DFT results

Formula	Space group	Case	Theory	Remark	Substitution energy E$_{sub}$ [eV]
Zr5Al2Sb	Fmmm	Pb substituting for Sb, 1 in 4	optPBE-vdW	doubtful: it includes the strain energy of another functional's geometry	1.37